{"formula": "hexagonal WC (tungsten carbide)", "sg": "P-6m2", "case": "P_i diffusion, resting configuration: P substituting for C, displaced C atom pushed off its site, maximum-diffusivity direction within the (001) plane, P_P2 = 1 bar, dilute solution assumed, no compound formed", "xc": "r²SCAN + harmonic transition-state theory", "remark": "not checked against measurements; the small cell strains the interstitial, raising its energy; the small cell strains the saddle, raising its energy; the barrier within one plane is at rougher settings; one saddle of the network is mostly a move of host atoms, with an assumed prefactor; one hop wasn't confirmed by a DFT saddle, so a barrier may be higher", "log10 P (permeability in atoms/m/s, T = 100 °C)": -82.5, "log10 P (permeability in atoms/m/s, T = 400 °C)": -38.1, "log10 P (permeability in atoms/m/s, T = 800 °C)": -17.4}
{"formula": "cubic HfN (hafnium nitride)", "sg": "Fm-3m", "case": "Br_i diffusion, Br on the N sublattice in equilibrium, displaced N ejected, ambient 1 bar of Br2, dilute-limit, compound formation neglected", "xc": "RPBE + harmonic transition-state theory on rescaled r²SCAN geometries and vibrations", "remark": "not checked against measurements; the small cell strains the interstitial, raising its energy; the small cell strains the saddle, raising its energy", "log10 P (permeability in atoms/m/s, T = 100 °C)": -149.1, "log10 P (permeability in atoms/m/s, T = 400 °C)": -75.1, "log10 P (permeability in atoms/m/s, T = 800 °C)": -40.7}
{"formula": "cubic NbC (niobium carbide)", "sg": "Fm-3m", "case": "B_i diffusion, p(B2H6) = p(H2) = 1 bar, assuming a dilute solution and no compound formation", "xc": "r²SCAN + harmonic transition-state theory", "remark": "not checked against measurements; the defect's cell may have distorted, which slightly raises its energy", "log10 P (permeability in atoms/m/s, T = 100 °C)": -32.3, "log10 P (permeability in atoms/m/s, T = 400 °C)": -5.6, "log10 P (permeability in atoms/m/s, T = 800 °C)": 6.9}
{"formula": "hexagonal Ti2AlC (titanium aluminum carbide)", "sg": "P63/mmc", "case": "F_i diffusion, direction of highest diffusivity, in the (001) plane, exposed to F2 at 1 bar, treated as a dilute solid solution with no compound precipitation", "xc": "r²SCAN+rVV10 + harmonic transition-state theory on rescaled r²SCAN geometries and vibrations", "remark": "not checked against measurements; one saddle of the network is mostly a move of host atoms, with an assumed prefactor; beyond the dilute limit, so only a formal value", "log10 P (permeability in atoms/m/s, T = 100 °C)": 49.4, "log10 P (permeability in atoms/m/s, T = 400 °C)": 35.5, "log10 P (permeability in atoms/m/s, T = 800 °C)": 29.2}